{"formula": "C replacing Si at the (131) twin boundary of C54-type TiSi₂", "case": "areal solute density 1.37 atoms/nm², lattice parameters ordered a < b < c", "xc": "DFT-r2SCAN", "remark": "not checked against measurements", "segregation energy relative to the equivalent site in bulk TiSi₂ (negative if bound), most stable site [eV]": -1.52}